DFT results

r2SCAN+rVV10 predicts that hexagonal BeZn₂STe₂ (#186) has a calculated widest DOS gap near the Fermi level EF of 0.994 eV and a calculated highest occupied to lowest unoccupied eigenvalue gap of 0.994 eV.
r2SCAN meta-GGA gives N substituting for O in Li6CoO4 (P42/nmc) (1 in 16) a calculated widest DOS gap near the Fermi level EF of 0.707 eV and a calculated highest occupied to lowest unoccupied eigenvalue gap of 0.707 eV.
HSE06 hybrid DFT predicts that a neutral vacant S site (next to 1 Hg and 3 Zn) in tetragonal HgZn₄S₅ (#82) (30-atom cell) has a calculated widest DOS gap near the Fermi level EF of 3.037 eV and a calculated highest occupied to lowest unoccupied eigenvalue gap of 3.037 eV.
SCAN+rVV10 gives a Zr substitutional on Ti in cubic TiAuAl (#216) (1 in 8) a calculated widest DOS gap near the Fermi level EF of 0.841 eV and a calculated highest occupied to lowest unoccupied eigenvalue gap of 0.841 eV.
HSE06 hybrid DFT predicts that a Sb substitutional on Si (site 1 of 2) in rhombohedral CuInSi₂O₆ (#146) (1 in 8) (remark: doubtful: a missing or small moment may come from starting with too little spin, or none) has a calculated widest DOS gap near the Fermi level EF of 1.099 eV and a calculated highest occupied to lowest unoccupied eigenvalue gap of 0.000 eV.
GW (G0W0@r2SCAN) gives MgCdZn2Te4 (R3m) a calculated widest DOS gap near the Fermi level EF of 2.012 eV and a calculated highest occupied to lowest unoccupied eigenvalue gap of 2.012 eV.
DD-r2SCANH predicts that trigonal Sn₅S₉Se (#156) has a calculated widest DOS gap near the Fermi level EF of 1.859 eV and a calculated highest occupied to lowest unoccupied eigenvalue gap of 1.859 eV.
GW (G0W0@r2SCAN) predicts that a S substitutional on Se in orthorhombic MgHg₃Se₂Te₂ (#35) (1 in 8) has a calculated widest DOS gap near the Fermi level EF of 0.433 eV and a calculated highest occupied to lowest unoccupied eigenvalue gap of 0.433 eV.
r2SCAN meta-GGA gives a neutral Ni-on-Cu antisite defect (4-fold site) in monoclinic Cu₂NiSiO₅ (#12) (36-atom cell) a calculated widest DOS gap near the Fermi level EF of 0.310 eV and a calculated highest occupied to lowest unoccupied eigenvalue gap of 0.310 eV.
GW (G0W0@r2SCAN) gives a Te substitutional on S (next to 1 S) in monoclinic BaPd₂S₄ (#11) (1 in 32) (remark: doubtful: the step to a band edge, which was taken from another method's bands, may not hold here) a calculated widest DOS gap near the Fermi level EF of 1.760 eV and a calculated highest occupied to lowest unoccupied eigenvalue gap of 1.760 eV.
BLYP predicts that a neutral vacant Sr site in rhombohedral NaSr₃TaO₆ (#167) (44-atom cell) has a calculated widest DOS gap near the Fermi level EF of 3.749 eV and a calculated highest occupied to lowest unoccupied eigenvalue gap of 0.000 eV.
HISS predicts that monoclinic Y₂InAlN₄ (#6) has a calculated widest DOS gap near the Fermi level EF of 2.680 eV and a calculated highest occupied to lowest unoccupied eigenvalue gap of 2.680 eV.